First-principles data

With transition-state theory on r2SCAN+rVV10, we obtain for H2 adsorbed on a full inhibitor layer of dichlorodimethylsilane (bound by SiMe2Cl2 + H* → SiC2H6Cl* + HCl; 2.8 per nm²) on OH-terminated amorphous SiO₂ (4.1 OH nm⁻²) (1.45 nm² supercell) (remark: this method missed its lab check on layers' densities and losses; one patch of a glass that a learned potential made; the slab has a lower form) a log10 of the pre-exponential factor for molecular desorption in s⁻¹ at 250 °C of 12.6, a lg(k_des/s⁻¹), molecular desorption, T = 250 °C of 12.9, a lg(k_des/s⁻¹), molecular desorption, T = 350 °C of 12.9 and a lg(k_des/s⁻¹), molecular desorption, T = 450 °C of 12.8. Calculations on H2 adsorbed on Si(100)-(2×1), with one H on each dimer atom, carrying the product of MoOCl4 → MoOCl3* + Cl* (opening one of the surface's Si-Si bonds) (1.18 nm² supercell) with transition-state theory on r2SCAN+rVV10 (remark: not checked against measurements; the precursor's own reaction is doubtful) yield a log10 of the pre-exponential factor for molecular desorption in s⁻¹ at 250 °C of 12.6, a lg(k_des/s⁻¹), molecular desorption, T = 250 °C of 13.0, a lg(k_des/s⁻¹), molecular desorption, T = 350 °C of 12.9 and a lg(k_des/s⁻¹), molecular desorption, T = 450 °C of 12.9.